DFT results

layered LiCoO2 in R-3m, No. 166, -1% (11-20) biaxial strain
functional: PBEsol
strain energy: 1.882 meV per atom
mean in-plane stress (negative in compression): -3.372 GPa

rutile SnO2 in P4_2/mnm, No. 136, -0.75% uniaxial strain parallel to [100]
functional: PBEsol
strain energy: 0.261 meV per atom
uniaxial normal stress (compression negative): -0.836 GPa

Ga3 In1 Te4 in P3m1, No. 156, +3% (0001) biaxial strain
functional: PBE+D3(BJ)
strain energy: 11.48 meV per atom
mean in-plane stress (negative in compression): 1.951 GPa

PtCu3Al8 in C222, -3% biaxial strain in the (100) plane
functional: PET-OMAD-S (machine-learned potential)
strain energy: 14.56 meV per atom
mean in-plane stress (negative in compression): -5.085 GPa